Calculated properties

InTiNbN4 [Ima2] by PBEsol -> V/N 12.2 A^3/atom
SmNbO4 [C2/c] by r²SCAN -> formation energy -3.44 eV atom⁻¹
Ti3N2H2 [R-3m] by anisotropic Eliashberg theory in PBEsol -> T_c (aniso. Eliashberg) 0.5 K
half-Heusler ScPdBi [F-43m] by r2SCAN+rVV10 -> ρ 8.95 g/cm^3, E_coh 4.65 eV atom⁻¹